compound	space group	functional	result
MgRuO<sub>4</sub>	P2/c	HSE	computed direct band gap 1.46 eV; computed SOC-corrected band gap 1.37 eV
Hg2ZnS3	Imm2	HSE	computed direct band gap 1.14 eV
stannite-type copper cobalt tin sulphide	-	HSE	computed direct band gap 1.57 eV
LuSnSbO<sub>6</sub>	P312	HSE	computed direct band gap 4.93 eV; crystal density 7.41 g/cm³; energy above the convex hull of competing phases 18 meV/atom